Computed values

GGA-PBEsol predicts that the open step along [1-100] on the (0001) surface of Ti [P6₃/mmc] (unreconstructed, one layer high, from the vicinal (11-29) surface with terraces 6.5 Å wide, mean of two alternating steps) has a lowering of the step energy by relaxation (per period) of 74 meV, a number of missing neighbours per period (within 3.41 Å, beyond the terraces') of 4, a step period of 5.02 Å and a step height of 2.30 Å.
GGA-PBEsol predicts that the step along [1-10] on the (110) surface of Rh [Fm3̄m] (unreconstructed, one layer high, from the vicinal (3 3 -1) surface with terraces 5.7 Å wide) has a lowering of the step energy by relaxation (per period) of -6 meV, a number of missing neighbours per period (within 3.20 Å, beyond the terraces') of 0.00, a step period of 2.67 Å and a step height of 1.33 Å.
GGA-PBEsol predicts that the A step (close-packed, with a square microfacet) on the Ti-ended (111) surface of titanium nitride (TiN) [Fm3̄m] (unreconstructed, one layer high, from the vicinal (112) surface with terraces 6.9 Å wide, lowest-energy edge termination in PBEsol at midway chemical potentials, whose least coordinated atom is N with 3 neighbours, with 1.3 more N atoms per period than the crystal and its terraces would have) has a lowering of the step energy by relaxation (per period) of 1063 meV, a number of missing neighbours per period (within 2.53 Å, beyond the terraces') of 0.00, a step period of 2.98 Å and a step height of 2.43 Å.
GGA-PBEsol gives the step along [0001] on the (10-10) surface of Co [P6₃/mmc] (unreconstructed, terrace ending in a close pair of planes, one layer high, from the vicinal (6-1-50) surface with terraces 13.5 Å wide, lowest-energy edge termination in PBEsol, whose least coordinated atom is Co with 7 neighbours) a lowering of the step energy by relaxation (per period) of 57 meV, a number of missing neighbours per period (within 2.92 Å, beyond the terraces') of 3, a step period of 3.96 Å and a step height of 2.13 Å.